Simulation summary

TlYS2 (R-3m), carriers: electrons by a model fitted to full electron-phonon transport (PBEsol, on bands fitted to HSE06's, with spin-orbit coupling) => best power factor with electrons, as a mean over directions, by a model fitted to full matrix elements 5.1 μW/(cm K²)